Computed values

Crystal & System & Functional & Result \\
\hline
gaseous CF2ClCF2Cl & name: 1,2-dichlorotetrafluoroethane & ωB97M-V//ωB97X-D3(BJ) & contribution of Cl 3p atomic orbitals to the molecular orbital holding the excess electron in the highly stretched anion 41 %; contribution of C 2p atomic orbitals to the molecular orbital holding the excess electron in the highly stretched anion 31 %; contribution of F 2p atomic orbitals to the molecular orbital holding the excess electron in the highly stretched anion 10 %; contribution of C 2s atomic orbitals to the molecular orbital holding the excess electron in the highly stretched anion 10 %; share of the extra electron's orbital in the much stretched anion that lies outside the free atoms' occupied shells 6 %; root-mean-square radius of the extra electron's orbital in the much stretched anion 2.0 Å \\
gaseous NCl3 & name: nitrogen trichloride & ωB97M-V//ωB97X-D3(BJ) & contribution of Cl 3p atomic orbitals to the molecular orbital holding the excess electron in the highly stretched anion 90 %; contribution of N 2p atomic orbitals to the molecular orbital holding the excess electron in the highly stretched anion 7 %; root-mean-square radius of the extra electron's orbital in the much stretched anion 1.5 Å \\